Relaxed structures from a DFT study of these cases:
- a 2-atom Sb cluster on bare RuAl(110)
- a single Sb adatom on bare RuAl(110)
- a 3-atom Sb cluster on bare RuAl(110)
- a 4-atom Sb cluster on bare RuAl(110)
- a 5-atom Sb cluster on bare RuAl(110)
- a 6-atom Sb cluster on bare RuAl(110)

They can include metastable forms and reference structures, such as a clean host or a free molecule. Learned potentials proposed many of the starting structures, and made any amorphous part.

A slab (Al32Ru32Sb5), relaxed in RPBE with the first 32 atoms held:
69
Lattice="11.9071 0 0 -5.9535 8.4196 0 0 0 24.8" pbc="T T F"
Al 1.488 0 2
Al 4.465 0 2
Al 7.442 0 2
Al 10.419 0 2
Ru 0 2.105 2
Ru 2.977 2.105 2
Ru 5.954 2.105 2
Ru 8.93 2.105 2
Al -1.488 4.21 2
Al 1.488 4.21 2
Al 4.465 4.21 2
Al 7.442 4.21 2
Ru -2.977 6.315 2
Ru 0 6.315 2
Ru 2.977 6.315 2
Ru 5.954 6.315 2
Ru 0 0 4.105
Ru 2.977 0 4.105
Ru 5.954 0 4.105
Ru 8.93 0 4.105
Al -1.488 2.105 4.105
Al 1.488 2.105 4.105
Al 4.465 2.105 4.105
Al 7.442 2.105 4.105
Ru -2.977 4.21 4.105
Ru 0 4.21 4.105
Ru 2.977 4.21 4.105
Ru 5.954 4.21 4.105
Al -4.465 6.315 4.105
Al -1.488 6.315 4.105
Al 1.488 6.315 4.105
Al 4.465 6.315 4.105
Al 1.493 0.002 6.215
Al 4.461 0.002 6.215
Ru 0.004 2.105 6.244
Ru 2.977 2.105 6.236
Ru 5.949 2.105 6.243
Al 1.493 4.208 6.215
Al 4.461 4.208 6.215
Ru -2.977 6.301 6.239
Ru 0 6.315 6.242
Ru 2.977 6.328 6.239
Ru 5.954 6.315 6.242
Al 7.438 0 6.292
Al 10.423 0 6.292
Ru 8.93 2.105 6.267
Al -1.484 4.21 6.292
Al 7.438 4.21 6.292
Ru 2.977 4.218 8.347
Ru -2.976 8.411 8.347
Ru 0.067 0.01 8.444
Ru 5.886 0.01 8.445
Al -1.484 2.105 8.367
Al 1.508 2.105 8.433
Al 4.446 2.105 8.433
Al 7.437 2.105 8.366
Ru 0.068 4.2 8.444
Ru 5.886 4.2 8.444
Al -1.482 6.314 8.373
Al 1.482 6.316 8.373
Al 4.472 6.316 8.373
Al 7.435 6.314 8.373
Ru -2.977 4.249 8.575
Ru 2.977 8.381 8.575
Sb 7.252 0.106 10.681
Sb 10.609 0.107 10.681
Sb -1.298 4.103 10.681
Sb 7.253 4.103 10.681
Sb 8.929 2.104 12.218

A slab (Al32Ru32Sb6), relaxed in PBEsol with the first 32 atoms held:
70
Lattice="11.9071 0 0 -5.9535 8.4196 0 0 0 24.8" pbc="T T F"
Al 1.488 0 2
Al 4.465 0 2
Al 7.442 0 2
Al 10.419 0 2
Ru 0 2.105 2
Ru 2.977 2.105 2
Ru 5.954 2.105 2
Ru 8.93 2.105 2
Al -1.488 4.21 2
Al 1.488 4.21 2
Al 4.465 4.21 2
Al 7.442 4.21 2
Ru -2.977 6.315 2
Ru 0 6.315 2
Ru 2.977 6.315 2
Ru 5.954 6.315 2
Ru 0 0 4.105
Ru 2.977 0 4.105
Ru 5.954 0 4.105
Ru 8.93 0 4.105
Al -1.488 2.105 4.105
Al 1.488 2.105 4.105
Al 4.465 2.105 4.105
Al 7.442 2.105 4.105
Ru -2.977 4.21 4.105
Ru 0 4.21 4.105
Ru 2.977 4.21 4.105
Ru 5.954 4.21 4.105
Al -4.465 6.315 4.105
Al -1.488 6.315 4.105
Al 1.488 6.315 4.105
Al 4.465 6.315 4.105
Al 4.491 0.028 6.138
Al -1.463 4.18 6.143
Ru -0.046 6.314 6.123
Al 7.423 0.008 6.188
Ru 0.008 2.067 6.214
Ru 2.97 2.123 6.218
Ru 5.958 2.143 6.216
Ru 8.925 2.084 6.216
Al 1.474 4.205 6.183
Al 7.444 4.209 6.236
Ru -2.963 6.312 6.164
Ru 2.981 6.317 6.165
Ru 5.969 6.313 6.235
Al -4.461 8.417 6.238
Al 4.46 4.216 6.254
Al 4.466 8.414 6.252
Al 1.363 6.325 8.062
Al -4.339 6.316 8.226
Al 4.438 6.315 8.205
Ru 3.098 0.013 8.286
Ru 5.897 0.005 8.274
Al 1.486 2.133 8.287
Al 7.432 2.067 8.291
Al 10.432 2.06 8.273
Al 4.467 2.166 8.276
Ru -2.874 4.189 8.282
Ru -0.031 4.203 8.266
Al -1.49 6.3 8.302
Ru 2.897 4.287 8.41
Ru 2.914 8.355 8.402
Ru 5.975 4.275 8.585
Ru 5.984 8.35 8.59
Sb 1.958 0.267 10.518
Sb 7.895 3.976 10.521
Sb 2.277 6.358 10.492
Sb 10.173 0.343 10.614
Sb 4.217 3.92 10.616
Sb 6.069 6.335 10.732

A slab (Al32Ru32Sb6), relaxed in PBEsol with the first 32 atoms held:
70
Lattice="11.9071 0 0 -5.9535 8.4196 0 0 0 24.8" pbc="T T F"
Al 1.488 0 2
Al 4.465 0 2
Al 7.442 0 2
Al 10.419 0 2
Ru 0 2.105 2
Ru 2.977 2.105 2
Ru 5.954 2.105 2
Ru 8.93 2.105 2
Al -1.488 4.21 2
Al 1.488 4.21 2
Al 4.465 4.21 2
Al 7.442 4.21 2
Ru -2.977 6.315 2
Ru 0 6.315 2
Ru 2.977 6.315 2
Ru 5.954 6.315 2
Ru 0 0 4.105
Ru 2.977 0 4.105
Ru 5.954 0 4.105
Ru 8.93 0 4.105
Al -1.488 2.105 4.105
Al 1.488 2.105 4.105
Al 4.465 2.105 4.105
Al 7.442 2.105 4.105
Ru -2.977 4.21 4.105
Ru 0 4.21 4.105
Ru 2.977 4.21 4.105
Ru 5.954 4.21 4.105
Al -4.465 6.315 4.105
Al -1.488 6.315 4.105
Al 1.488 6.315 4.105
Al 4.465 6.315 4.105
Al 4.465 4.227 6.111
Al -1.488 8.404 6.112
Ru 0.002 2.105 6.185
Ru 2.994 2.105 6.194
Ru 5.936 2.105 6.194
Ru 8.929 2.106 6.185
Al -1.488 4.214 6.234
Al 1.497 4.219 6.226
Al 7.434 4.219 6.226
Ru -2.979 6.296 6.199
Ru 0.003 6.296 6.199
Ru 2.974 6.334 6.199
Ru 5.956 6.334 6.199
Al -4.457 8.411 6.226
Al 1.48 8.411 6.226
Al 4.465 8.416 6.234
Al -1.488 2.105 8.215
Al 1.516 2.105 8.179
Al 7.414 2.105 8.179
Ru 3.103 4.254 8.296
Ru 5.827 4.254 8.296
Al -1.488 6.242 8.32
Al -4.465 6.315 8.287
Al 1.488 6.315 8.287
Al 4.465 6.388 8.32
Ru -2.85 8.376 8.297
Ru -0.126 8.376 8.296
Al 4.465 2.105 8.356
Ru 0.028 4.216 8.438
Ru 8.903 4.216 8.437
Ru -5.926 8.413 8.437
Ru 2.949 8.413 8.437
Sb 1.759 0.465 10.439
Sb 7.171 0.466 10.439
Sb 1.759 3.745 10.439
Sb 7.172 3.745 10.438
Sb 10.419 0.53 10.579
Sb -1.488 3.679 10.58

A slab (Al32Ru32Sb6), relaxed in PBEsol with the first 32 atoms held:
70
Lattice="11.9071 0 0 -5.9535 8.4196 0 0 0 24.8" pbc="T T F"
Al 1.488 0 2
Al 4.465 0 2
Al 7.442 0 2
Al 10.419 0 2
Ru 0 2.105 2
Ru 2.977 2.105 2
Ru 5.954 2.105 2
Ru 8.93 2.105 2
Al -1.488 4.21 2
Al 1.488 4.21 2
Al 4.465 4.21 2
Al 7.442 4.21 2
Ru -2.977 6.315 2
Ru 0 6.315 2
Ru 2.977 6.315 2
Ru 5.954 6.315 2
Ru 0 0 4.105
Ru 2.977 0 4.105
Ru 5.954 0 4.105
Ru 8.93 0 4.105
Al -1.488 2.105 4.105
Al 1.488 2.105 4.105
Al 4.465 2.105 4.105
Al 7.442 2.105 4.105
Ru -2.977 4.21 4.105
Ru 0 4.21 4.105
Ru 2.977 4.21 4.105
Ru 5.954 4.21 4.105
Al -4.465 6.315 4.105
Al -1.488 6.315 4.105
Al 1.488 6.315 4.105
Al 4.465 6.315 4.105
Ru 0.045 2.105 6.125
Al 10.422 0.009 6.197
Ru 2.964 2.105 6.181
Ru 5.955 2.105 6.186
Ru 8.909 2.106 6.201
Al -1.486 4.201 6.197
Al 1.482 4.234 6.155
Al 4.447 4.219 6.228
Ru -2.965 6.288 6.194
Ru -0.016 6.33 6.198
Ru 2.988 6.342 6.194
Ru 5.937 6.3 6.197
Al -4.472 8.395 6.154
Al -1.506 8.41 6.228
Al 7.45 0.002 6.257
Al 7.45 4.208 6.257
Al -1.336 2.105 8.088
Al 4.44 2.104 8.182
Al 7.464 6.263 8.239
Al 1.511 6.368 8.24
Al 1.497 2.104 8.297
Al 7.349 2.106 8.283
Ru 0.056 4.24 8.259
Ru 2.877 4.245 8.327
Al -1.526 6.27 8.305
Al 4.426 6.36 8.305
Ru -5.899 8.39 8.26
Ru -3.076 8.385 8.326
Ru 5.91 4.241 8.423
Ru -0.043 8.388 8.423
Ru 8.989 0.125 8.48
Ru 8.989 4.085 8.482
Sb 4.244 0.532 10.47
Sb 9.545 2.109 10.526
Sb 4.248 3.673 10.471
Sb 7.398 4.477 10.577
Sb 1.444 8.16 10.578
Sb 7.055 2.11 12.195

A slab (Al32Ru32Sb6), relaxed in PBEsol with the first 32 atoms held:
70
Lattice="11.9071 0 0 -5.9535 8.4196 0 0 0 24.8" pbc="T T F"
Al 1.488 0 2
Al 4.465 0 2
Al 7.442 0 2
Al 10.419 0 2
Ru 0 2.105 2
Ru 2.977 2.105 2
Ru 5.954 2.105 2
Ru 8.93 2.105 2
Al -1.488 4.21 2
Al 1.488 4.21 2
Al 4.465 4.21 2
Al 7.442 4.21 2
Ru -2.977 6.315 2
Ru 0 6.315 2
Ru 2.977 6.315 2
Ru 5.954 6.315 2
Ru 0 0 4.105
Ru 2.977 0 4.105
Ru 5.954 0 4.105
Ru 8.93 0 4.105
Al -1.488 2.105 4.105
Al 1.488 2.105 4.105
Al 4.465 2.105 4.105
Al 7.442 2.105 4.105
Ru -2.977 4.21 4.105
Ru 0 4.21 4.105
Ru 2.977 4.21 4.105
Ru 5.954 4.21 4.105
Al -4.465 6.315 4.105
Al -1.488 6.315 4.105
Al 1.488 6.315 4.105
Al 4.465 6.315 4.105
Al 10.392 0.032 6.141
Al 4.439 4.179 6.139
Ru 3.026 6.315 6.118
Al 7.461 0.01 6.184
Ru 0.007 2.122 6.218
Ru 2.97 2.064 6.215
Ru 5.96 2.088 6.218
Ru 8.923 2.146 6.215
Al 1.507 4.2 6.183
Al 7.438 4.213 6.239
Ru -2.991 6.314 6.239
Ru -0.007 6.314 6.161
Ru 5.939 6.315 6.166
Al -4.468 8.417 6.239
Al -1.486 4.215 6.255
Al -1.486 8.414 6.255
Al 1.609 6.312 8.04
Al -1.455 6.315 8.207
Al 7.317 6.314 8.229
Ru 8.969 -0.001 8.276
Ru 11.792 0.015 8.287
Al 1.495 2.138 8.285
Al 4.457 2.053 8.27
Al 7.447 2.073 8.282
Al -1.498 2.152 8.27
Ru 3.022 4.209 8.274
Ru 5.834 4.197 8.288
Al 4.464 6.318 8.296
Ru 0.079 4.283 8.403
Ru 0.081 8.346 8.404
Ru -3.001 4.273 8.584
Ru -3.001 8.354 8.584
Sb 1.037 0.264 10.514
Sb 6.992 3.94 10.512
Sb 0.738 6.321 10.477
Sb 4.714 0.314 10.604
Sb -1.237 3.902 10.604
Sb -3.093 6.316 10.738

A slab (Al32Ru32Sb6, net moment 2.9 μB), relaxed in r2SCAN+rVV10 with the first 32 atoms held:
70
Lattice="11.9071 0 0 -5.9535 8.4196 0 0 0 24.8" pbc="T T F"
Al 1.488 0 2
Al 4.465 0 2
Al 7.442 0 2
Al 10.419 0 2
Ru 0 2.105 2
Ru 2.977 2.105 2
Ru 5.954 2.105 2
Ru 8.93 2.105 2
Al -1.488 4.21 2
Al 1.488 4.21 2
Al 4.465 4.21 2
Al 7.442 4.21 2
Ru -2.977 6.315 2
Ru 0 6.315 2
Ru 2.977 6.315 2
Ru 5.954 6.315 2
Ru 0 0 4.105
Ru 2.977 0 4.105
Ru 5.954 0 4.105
Ru 8.93 0 4.105
Al -1.488 2.105 4.105
Al 1.488 2.105 4.105
Al 4.465 2.105 4.105
Al 7.442 2.105 4.105
Ru -2.977 4.21 4.105
Ru 0 4.21 4.105
Ru 2.977 4.21 4.105
Ru 5.954 4.21 4.105
Al -4.465 6.315 4.105
Al -1.488 6.315 4.105
Al 1.488 6.315 4.105
Al 4.465 6.315 4.105
Al 4.465 4.226 6.107
Al -1.488 8.404 6.108
Ru 0.002 2.105 6.199
Ru 2.992 2.105 6.197
Ru 5.938 2.105 6.197
Ru 8.928 2.105 6.198
Al -1.488 4.211 6.235
Al 1.499 4.218 6.23
Al 7.431 4.218 6.23
Ru -2.979 6.294 6.202
Ru 0.003 6.294 6.202
Ru 2.974 6.335 6.201
Ru 5.956 6.335 6.201
Al -4.454 8.412 6.23
Al 1.478 8.412 6.23
Al 4.465 8.419 6.235
Al -1.488 2.105 8.223
Al 1.526 2.105 8.186
Al 7.404 2.105 8.186
Al 4.465 2.105 8.324
Ru 3.112 4.258 8.313
Ru 5.818 4.258 8.313
Al -1.488 6.229 8.295
Al -4.465 6.315 8.27
Al 1.489 6.315 8.27
Al 4.465 6.401 8.295
Ru -2.841 8.372 8.313
Ru -0.136 8.372 8.313
Ru 0.03 0 8.457
Ru 8.901 0 8.457
Ru 0.03 4.21 8.457
Ru 8.9 4.21 8.457
Sb 1.777 0.45 10.456
Sb 7.153 0.45 10.456
Sb 1.778 3.761 10.456
Sb 7.153 3.761 10.456
Sb 10.419 0.529 10.605
Sb -1.488 3.682 10.604

A slab (Al32Ru32Sb6), relaxed in RPBE with the first 32 atoms held:
70
Lattice="11.9071 0 0 -5.9535 8.4196 0 0 0 24.8" pbc="T T F"
Al 1.488 0 2
Al 4.465 0 2
Al 7.442 0 2
Al 10.419 0 2
Ru 0 2.105 2
Ru 2.977 2.105 2
Ru 5.954 2.105 2
Ru 8.93 2.105 2
Al -1.488 4.21 2
Al 1.488 4.21 2
Al 4.465 4.21 2
Al 7.442 4.21 2
Ru -2.977 6.315 2
Ru 0 6.315 2
Ru 2.977 6.315 2
Ru 5.954 6.315 2
Ru 0 0 4.105
Ru 2.977 0 4.105
Ru 5.954 0 4.105
Ru 8.93 0 4.105
Al -1.488 2.105 4.105
Al 1.488 2.105 4.105
Al 4.465 2.105 4.105
Al 7.442 2.105 4.105
Ru -2.977 4.21 4.105
Ru 0 4.21 4.105
Ru 2.977 4.21 4.105
Ru 5.954 4.21 4.105
Al -4.465 6.315 4.105
Al -1.488 6.315 4.105
Al 1.488 6.315 4.105
Al 4.465 6.315 4.105
Ru 0.001 2.105 6.248
Ru 2.992 2.105 6.246
Ru 5.938 2.105 6.246
Ru 8.929 2.105 6.248
Al 4.465 4.227 6.162
Ru -2.979 6.293 6.248
Ru 0.002 6.293 6.248
Ru 2.974 6.337 6.247
Ru 5.956 6.337 6.247
Al -1.488 8.403 6.163
Al 10.419 0 6.299
Al -1.488 4.21 6.299
Al 1.497 4.217 6.286
Al 7.433 4.217 6.286
Al -4.456 8.413 6.286
Al 1.48 8.413 6.286
Al -1.488 2.105 8.34
Al 1.527 2.105 8.298
Al 7.403 2.105 8.298
Ru 3.104 4.257 8.41
Ru 5.826 4.257 8.41
Al -1.488 6.23 8.41
Al -4.465 6.315 8.376
Al 1.488 6.315 8.376
Al 4.465 6.4 8.409
Ru -2.849 8.373 8.411
Ru -0.127 8.373 8.411
Al 4.465 2.105 8.455
Ru 0.035 0.003 8.577
Ru 8.896 0.003 8.577
Ru 0.034 4.207 8.578
Ru 8.896 4.207 8.578
Sb 1.803 0.454 10.622
Sb 7.128 0.454 10.622
Sb 1.803 3.758 10.621
Sb 7.127 3.758 10.621
Sb 10.419 0.511 10.777
Sb -1.489 3.699 10.777

A slab (Al32Ru32Sb6, net moment 3.1 μB), relaxed in r2SCAN+rVV10 with the first 32 atoms held:
70
Lattice="11.9071 0 0 -5.9535 8.4196 0 0 0 24.8" pbc="T T F"
Al 1.488 0 2
Al 4.465 0 2
Al 7.442 0 2
Al 10.419 0 2
Ru 0 2.105 2
Ru 2.977 2.105 2
Ru 5.954 2.105 2
Ru 8.93 2.105 2
Al -1.488 4.21 2
Al 1.488 4.21 2
Al 4.465 4.21 2
Al 7.442 4.21 2
Ru -2.977 6.315 2
Ru 0 6.315 2
Ru 2.977 6.315 2
Ru 5.954 6.315 2
Ru 0 0 4.105
Ru 2.977 0 4.105
Ru 5.954 0 4.105
Ru 8.93 0 4.105
Al -1.488 2.105 4.105
Al 1.488 2.105 4.105
Al 4.465 2.105 4.105
Al 7.442 2.105 4.105
Ru -2.977 4.21 4.105
Ru 0 4.21 4.105
Ru 2.977 4.21 4.105
Ru 5.954 4.21 4.105
Al -4.465 6.315 4.105
Al -1.488 6.315 4.105
Al 1.488 6.315 4.105
Al 4.465 6.315 4.105
Ru 0.047 2.105 6.129
Al 1.473 4.236 6.15
Al -4.48 8.393 6.15
Al 10.429 0.004 6.19
Ru 2.967 2.105 6.189
Ru 5.955 2.105 6.203
Ru 8.909 2.105 6.199
Al -1.478 4.206 6.191
Al 4.448 4.218 6.236
Ru -2.968 6.289 6.203
Ru -0.014 6.339 6.208
Ru 2.985 6.341 6.203
Ru 5.94 6.291 6.207
Al -1.505 8.412 6.236
Al 7.451 0.005 6.26
Al 7.451 4.205 6.26
Al -1.349 2.105 8.052
Al 4.435 2.105 8.188
Al 7.463 6.243 8.238
Al 1.509 6.386 8.238
Al 1.487 2.105 8.273
Al 7.382 2.105 8.277
Ru 0.051 4.246 8.283
Ru 2.86 4.245 8.342
Al -1.521 6.288 8.287
Al 4.433 6.342 8.287
Ru -5.902 8.384 8.282
Ru -3.094 8.385 8.342
Ru 9.016 0.112 8.49
Ru -2.892 4.098 8.49
Ru 5.92 4.224 8.467
Ru -0.034 8.405 8.467
Sb 4.194 0.538 10.478
Sb 9.789 2.107 10.546
Sb 4.195 3.671 10.478
Sb 7.44 4.385 10.6
Sb 1.488 8.246 10.599
Sb 7.432 2.105 12.33

A slab (Al32Ru32Sb6), relaxed in RPBE with the first 32 atoms held:
70
Lattice="11.9071 0 0 -5.9535 8.4196 0 0 0 24.8" pbc="T T F"
Al 1.488 0 2
Al 4.465 0 2
Al 7.442 0 2
Al 10.419 0 2
Ru 0 2.105 2
Ru 2.977 2.105 2
Ru 5.954 2.105 2
Ru 8.93 2.105 2
Al -1.488 4.21 2
Al 1.488 4.21 2
Al 4.465 4.21 2
Al 7.442 4.21 2
Ru -2.977 6.315 2
Ru 0 6.315 2
Ru 2.977 6.315 2
Ru 5.954 6.315 2
Ru 0 0 4.105
Ru 2.977 0 4.105
Ru 5.954 0 4.105
Ru 8.93 0 4.105
Al -1.488 2.105 4.105
Al 1.488 2.105 4.105
Al 4.465 2.105 4.105
Al 7.442 2.105 4.105
Ru -2.977 4.21 4.105
Ru 0 4.21 4.105
Ru 2.977 4.21 4.105
Ru 5.954 4.21 4.105
Al -4.465 6.315 4.105
Al -1.488 6.315 4.105
Al 1.488 6.315 4.105
Al 4.465 6.315 4.105
Al 10.422 0.007 6.246
Ru 0.043 2.105 6.177
Ru 2.967 2.105 6.236
Al -1.485 4.203 6.246
Al 1.482 4.235 6.204
Ru -2.968 6.289 6.248
Ru 2.985 6.341 6.248
Al -4.472 8.395 6.204
Al 7.446 0.006 6.325
Ru 5.953 2.105 6.252
Ru 8.908 2.105 6.255
Al 4.451 4.217 6.297
Al 7.446 4.204 6.325
Ru -0.013 6.337 6.253
Ru 5.94 6.293 6.253
Al -1.502 8.413 6.297
Al -1.349 2.105 8.166
Al 4.431 2.105 8.302
Al 7.467 6.241 8.34
Al 1.514 6.389 8.34
Al 1.484 2.105 8.391
Al 7.371 2.105 8.396
Ru 2.865 4.242 8.444
Ru 0.05 4.251 8.367
Al -1.526 6.29 8.397
Al 4.428 6.34 8.397
Ru -5.903 8.379 8.367
Ru -3.089 8.387 8.444
Ru 9.009 0.114 8.617
Ru 9.009 4.096 8.617
Ru 5.917 4.227 8.579
Ru -0.036 8.402 8.58
Sb 4.193 0.527 10.649
Sb 4.193 3.682 10.65
Sb 9.749 2.106 10.713
Sb 7.426 4.45 10.784
Sb 1.473 8.181 10.784
Sb 7.359 2.105 12.517
